crystal & system & method & remark & result \\
\hline
a Ga vacancy near the interface of SiO2 on GaN(1-100) & 0.6 Å into the GaN from interface 2, at a site bonded to 3 N + 1 O & TASK & one site in one model; a metastable level in HSE06; includes a wider rearrangement of the stack; the carrier is trapped on other atoms nearby; not converged with the cell's size; the same calculation in HSE06 missed its lab check & transition level above valence band of GaN (+3/+2) 0.59 eV; transition level above valence band of GaN (+2/+1) 0.16 eV \\
N vacancy near the interface of Si$_{3}$N$_{4}$ on polar GaN surfaces & distance from interface 1 1.4 Å, within GaN, (0001) Ga-face in contact with Si$_{3}$N$_{4}$ & TASK & one site in one model; a metastable level in HSE06; the same calculation in HSE06 missed its lab check & transition level above valence band of GaN (+3/+2) 0.04 eV \\